DFT results

We ran LAK on r²SCAN geometries on an O atom (bonded to 1 In and 3 Zn at 1.97 to 2.12 Å) in non-crystalline InGaZnO4 formed by cooling at 270 kelvin per picosecond (defect-free, quenched sample 7) (remark: such values missed their lab check; a learned potential made the glass) and found that its ¹⁷O QCC (C_Q) is 1.68 MHz.